Calculated properties

According to HSEsol, Ba2 H1 Hf1 Lu1 O5 (P4/mmm, #123) has a calculated smallest direct band-gap energy E<sub>g</sub>,dir of 4.86 eV, a ρ of 8.03 g/cm3 and a decomposition energy ΔE<sub>d</sub> (compound minus competing phases) of 35 meV/atom.